Calculated properties

With harmonic transition-state theory on r2SCAN+rVV10//rev-vdW-DF2, we obtain for the reaction Ni(CH2CHCH2)(Cp)* → Ni(Cp)* + CH2CHCH2* on Ni-terminated δ-Ni2Si(100) (axes b < a < c) precovered with 2.9 N(CH3)2 per nm² (1.05 nm² cell) (remark: the same calculation in rev-vdW-DF2 missed its lab check on clean surfaces' barriers; the surface itself rearranges; the layer rearranges into a higher form than its reference, and a lower one may exist; may be too fast, as any rise to the separated fragments isn't counted) a log10 γ (reaction probability per gas-phase collision with the surface, no blocking by the layer, 300 °C) of -0.1.